Calculated properties

r2SCAN+rVV10 run on MgS2O6F2 in P-3, #147, T/K = 300 finished: frequency below which heat is carried in 100 nm grains (50%) = 73 cm-1
r2SCAN+U run on Ti(SO3)2 in P2_1/c, #14, T/K = 300 finished: frequency below which heat is carried in 100 nm grains (50%) = 93 cm-1
DFT-r2SCAN run on Cu2(PO4)(OH) in P21/c, at 300 K finished: frequency below which heat is carried in 100 nm grains (50%) = 66 cm-1, frequency below which heat is carried in 100 nm grains (90%) = 336 cm-1
r2SCAN+U run on Co4B6O13 in I-43m, at 300 K finished: frequency below which heat is carried in 100 nm grains (50%) = 116 cm-1, frequency below which heat is carried in 100 nm grains (90%) = 502 cm-1
DFT-r2SCAN run on CaB12H12 in C2/c, #15, T/K = 300 finished: frequency below which heat is carried in 100 nm grains (50%) = 75 cm-1, frequency below which heat is carried in 100 nm grains (90%) = 176 cm-1
DFT-r2SCAN run on AgSO4 in P-1, at 300 K finished: frequency below which heat is carried in 100 nm grains (90%) = 215 cm-1
r2SCAN+U run on MnP2O6 in C2/c, at 300 K finished: frequency below which heat is carried in 100 nm grains (90%) = 262 cm-1
DFT-r2SCAN run on CaMg2(PO4)2 in P-3, #147, T/K = 300 finished: frequency below which heat is carried in 100 nm grains (50%) = 93 cm-1, frequency below which heat is carried in 100 nm grains (90%) = 248 cm-1
r2SCAN+rVV10 run on TeS in P1, #1, T/K = 300 finished: frequency below which heat is carried in 100 nm grains (50%) = 36 cm-1, frequency below which heat is carried in 100 nm grains (90%) = 72 cm-1
r2SCAN+U run on Cr2(SO4)3 in R-3, #148, T/K = 600 finished: frequency below which heat is carried in 100 nm grains (50%) = 76 cm-1, frequency below which heat is carried in 100 nm grains (90%) = 274 cm-1
DFT-r2SCAN run on Ca3Al2Ge3O12 garnet, T/K = 600 finished: frequency below which heat is carried in 100 nm grains (50%) = 85 cm-1, frequency below which heat is carried in 100 nm grains (90%) = 220 cm-1
r2SCAN+U run on KCr(SO4)2 in P-3, #147, T/K = 300 finished: frequency below which heat is carried in 100 nm grains (50%) = 93 cm-1
DFT-r2SCAN run on AgP3O9 in C222_1, #20, T/K = 300 finished: frequency below which heat is carried in 100 nm grains (50%) = 76 cm-1, frequency below which heat is carried in 100 nm grains (90%) = 334 cm-1
r2SCAN+U run on CaYMo2O8 in I-4, at 300 K finished: frequency below which heat is carried in 100 nm grains (50%) = 66 cm-1, frequency below which heat is carried in 100 nm grains (90%) = 245 cm-1
r2SCAN+rVV10 run on C2H6N4O4PRb in Fdd2, at 300 K finished: frequency below which heat is carried in 100 nm grains (90%) = 131 cm-1
DFT-r2SCAN run on CuB2S4O16 in P-1, #2, T/K = 300 finished: frequency below which heat is carried in 100 nm grains (90%) = 345 cm-1
DFT-r2SCAN run on Ba2PbB6O12 in R-3c, #167, T/K = 300 finished: frequency below which heat is carried in 100 nm grains (90%) = 127 cm-1
r2SCAN+U run on BaFeSi4O10 in P2_12_12, #18, T/K = 300 finished: frequency below which heat is carried in 100 nm grains (50%) = 124 cm-1, frequency below which heat is carried in 100 nm grains (90%) = 536 cm-1
DFT-r2SCAN run on CuAuF6 in R-3, at 300 K finished: frequency below which heat is carried in 100 nm grains (50%) = 63 cm-1, frequency below which heat is carried in 100 nm grains (90%) = 254 cm-1
r2SCAN+U run on Ca3Mo2Si3O12 in Ia-3d, #230, T/K = 600 finished: frequency below which heat is carried in 100 nm grains (50%) = 89 cm-1, frequency below which heat is carried in 100 nm grains (90%) = 239 cm-1
DFT-r2SCAN run on BaZr4(PO4)6 in R-3, #148, T/K = 300 finished: frequency below which heat is carried in 100 nm grains (50%) = 97 cm-1, frequency below which heat is carried in 100 nm grains (90%) = 300 cm-1
DFT-r2SCAN run on K2Ca(CO3)2 in R-3m, #166, T/K = 300 finished: frequency below which heat is carried in 100 nm grains (90%) = 210 cm-1